Calculated properties

With SevenNet-l3i5 (machine-learned potential), we obtain for Sc4PdIn3 (110) (P4/mmm, #123) (film 9.3 angstroms in thickness) a surface formation energy of 0.7 J/m^2. With DFT-HSE06, we obtain for CaIn2Ge2 (11-20) (P-3m1, #164) (film 4.4 angstroms in thickness) (remark: doubtful: it includes the strain energy of another functional's geometry) a surface formation energy of 0.7 J/m^2. With WC, we obtain for the (110) surface of MgZrPdZn (F-43m) (9.2 Å film) (remark: doubtful: it includes the strain energy of another functional's geometry) a surface formation energy of 1.8 J/m^2. With DFT-PBEsol, we obtain for ScZr3In3 (0001) (P63/m, #176) (film 12.2 angstroms in thickness) a surface formation energy of 1.3 J/m^2. Calculations on LuTlPo2 (11-20) (R-3m, #166) (film 13.2 angstroms in thickness) with DFT-HSE06 (remark: doubtful: it includes the strain energy of another functional's geometry) yield a surface formation energy of 0.4 J/m^2. Calculations on MgSc2Se (11-20) (R-3m, #166) (film 9.0 angstroms in thickness) with r2SCAN+D3(BJ)-ATM yield a surface formation energy of 1.1 J/m^2. Calculations on Ag2Cu3 (10-11) (R-3m, #166) (film 9.4 angstroms in thickness) with DFT-PBEsol yield a surface formation energy of 1.3 J/m^2. Calculations on Ag2GeS2Te (010) (Imm2, #44) (film 17.8 angstroms in thickness) with DFT-r2SCAN yield a surface formation energy of 0.3 J/m^2. With HISS, we obtain for the (110) surface of Ag9Cu (P4/m) (4.5 Å film) (remark: doubtful: it includes the strain energy of another functional's geometry) a surface formation energy of 1.0 J/m^2. With DFT-HSE06, we obtain for La3AlO (100) (Cmcm, #63) (film 7.6 angstroms in thickness) (remark: doubtful: it includes the strain energy of another functional's geometry) a surface formation energy of 0.9 J/m^2. Calculations on the (100) surface of Sr2Pd4As3 (I-4m2) (4.3 Å film) with DFT-HSE06 (remark: doubtful: it includes the strain energy of another functional's geometry) yield a surface formation energy of 1.0 J/m^2. Calculations on BaMnF4 (010) (Cmc21, #36) (film 22.6 angstroms in thickness) with DFT-PBEsol (remark: not the ground state) yield a surface formation energy of 0.3 J/m^2. With DFT-r2SCAN, we obtain for the (100) surface of TaRu2Ge (I4/mmm) (6.2 Å film) a surface formation energy of 2.4 J/m^2. With DFT-PBEsol, we obtain for the (11-20) surface of HfPd2P2 (P-3m1) (3.9 Å film) a surface formation energy of 1.3 J/m^2. With PET-MAD-S 1.6 (machine-learned potential), we obtain for NbW4Mo5 (110) (P4/mmm, #123) (film 8.9 angstroms in thickness) a surface formation energy of 3.1 J/m^2. Calculations on RuIr (110) (I41/amd, #141) (film 9.4 angstroms in thickness) with vdW-DF-cx (remark: doubtful: it includes the strain energy of another functional's geometry) yield a surface formation energy of 3.6 J/m^2. Calculations on La2Ni2Ga (010) (C2/c, #15) (film 8.2 angstroms in thickness) with DFT-HSE06 (remark: doubtful: it includes the strain energy of another functional's geometry) yield a surface formation energy of 1.1 J/m^2. Calculations on the (100) surface of Ge11C (C2) (4.1 Å film) with WC (remark: doubtful: it includes the strain energy of another functional's geometry) yield a surface formation energy of 0.6 J/m^2. With mBEEF, we obtain for the (100) surface of LuCuAs2 (P4/nmm) (9.5 Å film) (remark: doubtful: it includes the strain energy of another functional's geometry) a surface formation energy of 1.2 J/m^2. Calculations on Sc2Zr3Zn2 (11-20) (R3m, #160) (film 9.5 angstroms in thickness) with DFT-HSE06 (remark: doubtful: it includes the strain energy of another functional's geometry) yield a surface formation energy of 1.6 J/m^2. With BEEF-vdW, we obtain for Ba5Ca (010) (Amm2, #38) (film 8.5 angstroms in thickness) (remark: doubtful: it includes the strain energy of another functional's geometry) a surface formation energy of 0.4 J/m^2. Calculations on Y4SnTe4 (010) (C2/m, #12) (film 4.3 angstroms in thickness) with r2SCAN+SOC (remark: doubtful: it includes the strain energy of another functional's geometry) yield a surface formation energy of 0.7 J/m^2. With HISS, we obtain for BaAu5 (10-10) (P6/mmm, #191) (film 16.0 angstroms in thickness) (remark: doubtful: it includes the strain energy of another functional's geometry) a surface formation energy of 0.9 J/m^2. Calculations on CoNi3Cu2 (110) (P4mm, #99) (film 7.0 angstroms in thickness) with GAM (remark: doubtful: it includes the strain energy of another functional's geometry) yield a surface formation energy of 2.0 J/m^2.